hexagonal TiB2 by CHGNet 0.3.0 (machine-learned potential) => softest optical mode frequency at q = 0 (negative if unstable) 215.9 cm⁻¹
Ba2CaAu (space group P4/mmm) by PBEsol => softest optical mode frequency at q = 0 (negative if unstable) 49.95 cm⁻¹, phonon-limited basal-plane resistivity at room temperature 35.21 μΩ·cm, ρph(300 K) along c 47.00 μΩ·cm, λep 0.280, conduction-electron mean free path at room temperature 5.895 nm
tetragonal Sc2SeI4 (space group I4/mmm) by PBEsol => softest optical mode frequency at q = 0 (negative if unstable) -100.0 cm⁻¹
Zr2O (space group P-3m1) by r2SCAN => softest optical mode frequency at q = 0 (negative if unstable) 117.1 cm⁻¹
tetragonal MnZn2CoSe4 (space group P-42m), +0.75% [001] uniaxial strain by r2SCAN => softest optical mode frequency at q = 0 (negative if unstable) 64.93 cm⁻¹
rhombohedral beta-CuCNS by r2SCAN => softest optical mode frequency at q = 0 (negative if unstable) 119.2 cm⁻¹, mean electronic dielectric constant ε∞ 4.597, mean long-wavelength refractive index 2.144, signed birefringence (nε − nω) 0.555
B1 CaO, (110) in-plane biaxial strain of +2% by BLYP+D3 => softest optical mode frequency at q = 0 (negative if unstable) 236.4 cm⁻¹
monoclinic MgV2O6 (space group C2/m), external pressure of 8 GPa by r2SCAN => softest optical mode frequency at q = 0 (negative if unstable) 184.7 cm⁻¹, isotropic average of the lattice thermal conductivity tensor at room temperature 7.703 W/m-K, average κL at room temperature (isotopically pure) 7.728 W/m-K
tetragonal ordered Sc0.5Al0.5N (space group I41/amd), (110) in-plane biaxial strain of -3% by r2SCAN => softest optical mode frequency at q = 0 (negative if unstable) 72.41 cm⁻¹
triclinic ordered HgSi0.5Ge0.5P0.5As1.5 (space group P1) by PBEsol => softest optical mode frequency at q = 0 (negative if unstable) 27.84 cm⁻¹
KVCl3 (space group P63/mmc) by PBEsol (remark: not the ground state) => softest optical mode frequency at q = 0 (negative if unstable) -33.87 cm⁻¹
Ag2ZnSiTe4 (space group I-42m) by SevenNet-l3i5 (machine-learned potential) => softest optical mode frequency at q = 0 (negative if unstable) 26.65 cm⁻¹